DFT results

Crystal  Symmetry  Case  Method  Remark  Result
HgZn3S3Te  Cm  +1.5% uniaxial strain along [001], other dimensions held  GGA-PBEsol  -  average nearest-neighbor distance ⟨dNN⟩ 2.415 Å; minimum first-shell distance around S 2.359 Å; d_max from S to its first coordination shell 2.540 Å
beta-Si3N4  -  starting from the P63 structure  rSCAN  doubtful: it includes the strain energy of another functional's geometry  E − E(P31c) -3.47 meV/atom
Sc6CoTe2  P-62m, #189  -  PET-MAD-S 1.6 (machine-learned potential)  -  cell volume per atom 22 Å3/atom
MoReSe4  -  nanosheet, -0.8% in-plane uniaxial strain perpendicular to the shortest lattice vector  LDA  -  work function 4.6 eV